rev-vdW-DF2//r2SCAN+rVV10 predicts that the etch reaction HfF4(s) + 4 CH3COOH(g) → Hf(CH3COO)4(g) + 4 HF(g) of crystalline HfF4 (space group C2/c) (remark: only r2SCAN+rVV10 has a lab check's verdict) has a net reaction energy per atom removed of 2.52 eV. HSE06-D3(BJ)//r2SCAN+rVV10 gives the reaction Hf* + 4 F* + Htfac(g) → Hf vacancy + HfF3(tfac)(g) + HF(g) (tfac = trifluoroacetylacetonate) at a top Hf atom (originally bonded to 6 F; already out on the surface, 6.3 Å from its lattice site) on fluorinated monoclinic HfO2(-111) surface at a F coverage of 18.3 nm⁻² (after surface restructuring, in a cell of 1.31 nm²) (remark: r2SCAN+rVV10 missed its lab check on which materials etch; the surface has many rebuilt forms, and lower ones may exist; the surface is metastable, as it has a lower form) a net reaction energy per atom removed of 2.28 eV.